DFT results

formula, symmetry, case, method, remark, result
Cu5Ni3, Cmmm, -, DFT-PBEsol, -, DOS within ~0.2 eV of E_F 0.889 states/eV per atom
Co2Ni2GeSi, P4mm, on the lattice of Pt2Ni2GeSi, DFT-r2SCAN, -, DOS within ~0.2 eV of E_F 0.281 states/eV per atom; spin polarisation of the electronic states near the Fermi level -15.30 %; isotropic shear modulus μ (Hill approximation) 45.60 GPa; polycrystalline Young's modulus (Hill) 118.6 GPa; single-crystal elastic constant C11 125.7 GPa; single-crystal elastic constant C12 74.65 GPa
Ti2InGa, P4/mmm, -, DFT (LDA), -, DOS within ~0.2 eV of E_F 0.754 states/eV per atom; avg. Fermi velocity v_F 3.290 10⁵ m/s
AuSe, I4/m, -, DFT (LDA), -, DOS within ~0.2 eV of E_F 0.255 states/eV per atom
Sn2CdLu, #129, -, DFT-r2SCAN, -, DOS within ~0.2 eV of E_F 0.412 states/eV per atom
AlPtCoTi, #216, -, r2SCAN+rVV10, -, DOS within ~0.2 eV of E_F 0.200 states/eV per atom; avg. Fermi velocity v_F 2.923 10⁵ m/s; spin polarisation of the electronic states near the Fermi level 84.47 %; isotropic shear modulus μ (Hill approximation) 92.63 GPa; polycrystalline Young's modulus (Hill) 239.7 GPa; single-crystal elastic constant C11 267.1 GPa
HfMnAg, I4mm, -, PBEsol+SOC, -, DOS within ~0.2 eV of E_F 0.846 states/eV per atom; largest atomic spin magnetic moment 2.904 μB; maximum absolute local orbital moment 0.025 μB
Al3CuPtNi, #25, -, SCAN+rVV10, -, DOS within ~0.2 eV of E_F 0.416 states/eV per atom
VWZn, P3m1, "+2% biaxial strain in the (11-20) plane, other dimensions held", BEEF-vdW, -, DOS within ~0.2 eV of E_F 0.890 states/eV per atom; avg. Fermi velocity v_F 2.668 10⁵ m/s; E(ε) − E(0) 15.18 meV per atom; half-trace of the in-plane stress tensor (compression negative) 7.932 GPa
V2WS2Se4, #156, under +4.5% shear between [11-20] and [1-100], N12, -, DOS within ~0.2 eV of E_F 0.527 states/eV per atom; spin polarisation of the electronic states near the Fermi level -3.62 %; largest atomic spin magnetic moment 0.562 μB
PdPt6Fe, #25, using the FeCo6Pd cell parameters, optB88-vdW, -, DOS within ~0.2 eV of E_F 1.121 states/eV per atom; spin polarisation of the electronic states near the Fermi level -1.77 %; largest atomic spin magnetic moment 2.502 μB
SnInW6, #200, using the Nb6InSn cell parameters, v2-sregTM, -, DOS within ~0.2 eV of E_F 0.622 states/eV per atom
TiW2Se6, #187, using the W2TiS6 cell parameters, rVV10, -, DOS within ~0.2 eV of E_F 0.198 states/eV per atom
ordered HgGa1.5Al0.5In, #71, -, DFT-HSE06, -, DOS within ~0.2 eV of E_F 0.341 states/eV per atom
NiCN2, #194, using the PbCN2 cell parameters, PBEsol+SOC, doubtful, DOS within ~0.2 eV of E_F 0.415 states/eV per atom
Bi2GaTi3Zr3, #189, +1.6% (0001) biaxial strain, LAK, -, DOS within ~0.2 eV of E_F 0.312 states/eV per atom
Co3Ga2, P4/mmm, -, optPBE-vdW, doubtful, DOS within ~0.2 eV of E_F 0.799 states/eV per atom; spin polarisation of the electronic states near the Fermi level -29.71 %
Al2Ru3Mn, #123, -, N12, not the ground state, DOS within ~0.2 eV of E_F 0.656 states/eV per atom; spin polarisation of the electronic states near the Fermi level 26.34 %; largest atomic spin magnetic moment 2.331 μB; local orbital moment on the most magnetic species 0.031 μB
Sn3Mg, #221, -, DFT-PBEsol, doubtful, DOS within ~0.2 eV of E_F 0.525 states/eV per atom; avg. Fermi velocity v_F 8.133 10⁵ m/s
Cu3AsS4, #215, -0.8% (001) biaxial strain, DFT-PBEsol, -, DOS within ~0.2 eV of E_F 0.302 states/eV per atom; E(ε) − E(0) 0.617 meV per atom; half-trace of the in-plane stress tensor (compression negative) -0.668 GPa
Al3CuSc2, #156, using the Sc2CuGa3 cell parameters, DFT-PBEsol, -, DOS within ~0.2 eV of E_F 0.443 states/eV per atom; isotropic shear modulus μ (Hill approximation) 65.94 GPa; polycrystalline Young's modulus (Hill) 163.4 GPa; single-crystal elastic constant C11 215.6 GPa; single-crystal elastic constant C12 89.55 GPa; single-crystal elastic constant C13 66.34 GPa
Ni5CuSb2, #139, -, rev-vdW-DF2+SOC, -, DOS within ~0.2 eV of E_F 0.909 states/eV per atom
Sc4Ir3, R-3m, +0.5% uniaxial strain along [11-20], DFT-r2SCAN, -, DOS within ~0.2 eV of E_F 0.583 states/eV per atom; E(ε) − E(0) 0.202 meV per atom; axial stress under uniaxial loading (tensile positive) 0.659 GPa
ordered Hf0.5Zr1.5MoSi2, #38, -2% (001) biaxial strain, rMS-RPBEl, "doubtful: the average over energy may be far from the value at the Fermi level itself, and can even change the other way", DOS within ~0.2 eV of E_F 0.326 states/eV per atom
Au2InSb, #123, "uniaxial [100] strain of +1%, laterally clamped", DFT-PBEsol, -, DOS within ~0.2 eV of E_F 0.399 states/eV per atom; avg. Fermi velocity v_F 10.58 10⁵ m/s; E(ε) − E(0) 0.877 meV per atom; axial stress under uniaxial loading (tensile positive) 1.164 GPa
MnP-type NiSi, Pnma, +3.6% shear strain between [001] and [100], HSEsol, -, DOS within ~0.2 eV of E_F 0.185 states/eV per atom
VNbHfTe6, #156, -, MS-PBEl, -, DOS within ~0.2 eV of E_F 0.531 states/eV per atom; spin polarisation of the electronic states near the Fermi level 27.38 %; largest atomic spin magnetic moment 1.624 μB
Y3C2, R-3m, +1.6% biaxial strain in the (11-20) plane, DFT-PBEsol, -, DOS within ~0.2 eV of E_F 0.366 states/eV per atom; E(ε) − E(0) 3.906 meV per atom; half-trace of the in-plane stress tensor (compression negative) 1.877 GPa
Zn4PbSe2Te3, #12, under an applied pressure of 1.5 GPa, LAK, -, DOS within ~0.2 eV of E_F 0.108 states/eV per atom
PtCu3Al6, P3m1, "+2.4% biaxial strain in the (0001) plane, other dimensions held", BEEF-vdW, -, DOS within ~0.2 eV of E_F 0.313 states/eV per atom; E(ε) − E(0) 13.12 meV per atom; half-trace of the in-plane stress tensor (compression negative) 5.311 GPa
PbMgBa6O2, #225, +1% (001) biaxial strain, DFT-r2SCAN, -, DOS within ~0.2 eV of E_F 0.873 states/eV per atom; E(ε) − E(0) 0.992 meV per atom; half-trace of the in-plane stress tensor (compression negative) 0.465 GPa
Al5Ru2Ta, #139, under an applied pressure of 6 GPa, HISS+SOC, -, DOS within ~0.2 eV of E_F 0.444 states/eV per atom